Simulation summary

## ordered NbMo0.5W0.5Fe4 (P3m1, no. 156), in the Hf2MoWFe8 lattice
PBEsol results
remark: doubtful
mean nearest-neighbor separation: 2.458 Å
mean Nb-site bond distance (CN = 16): 2.799 Å

## stannite Cu2CdSnS4 (I-42m), +2.4% biaxial strain in the (001) plane, other dimensions held
r2SCAN results
mean nearest-neighbor separation: 2.398 Å
d_min(Sn–first shell): 2.463 Å
distance from Sn to its farthest first-shell neighbor: 2.463 Å

## Pb2GeSe3 (P3m1, no. 156), P3m1 configuration, 33% heteroatomic pairs
PBEsol results
remark: doubtful: the cells may differ in a second way, such as a distortion that only some of them made, so their differences needn't come from the stated change
mean nearest-neighbor separation: 2.915 Å

## TiSnTeSSe2, sheet, +1% biaxial strain in its plane
PBE results
mean nearest-neighbor separation: 2.577 Å
geometric thickness (center to center of the outermost atoms): 3.624 Å
d_min(Ti–first shell): 2.312 Å
distance from Ti to its farthest first-shell neighbor: 2.958 Å